Compound  Symmetry  Case  Functional  Remark  Total spin magnetic moment of the cell [μ_B]  Largest local magnetic moment (spin contribution) [μ_B]
MoWSe4  P-6m2  Bi substituting for Se (next to 3 Mo), 1 in 16  DFT (LDA)  doubtful  0.001  0.000